DFT results

MnB₄ in Pnnm, uniaxial [001] strain of -0.75% by PBEsol → net moment 0.10 μB/atom
UNCl in P4/nmm, +3% uniaxial deformation along [001], cell otherwise fixed by r²SCAN → net moment 0.67 μB/atom
B2 MnPd in Pm-3m, -1% biaxial strain in the (111) plane by HSE06 (remark: not the ground state) → net moment 2.43 μB/atom
Sc₃Mn₂IrSnGe₂ in Amm2, uniaxial [010] strain of +1.5% by r²SCAN → net moment 0.77 μB/atom
MnAuF6 in R-3 by PBEsol → net moment 0.25 μB/atom
UPd₂Sn₂ in I4/mmm by PBEsol → net moment 0.00 μB/atom
IrCoAl₂ in P4/mmm, +2% isotropic strain within the (001) plane by r²SCAN → net moment 0.11 μB/atom
RhCoHgAl in F4̄3m by r²SCAN → net moment 0.37 μB/atom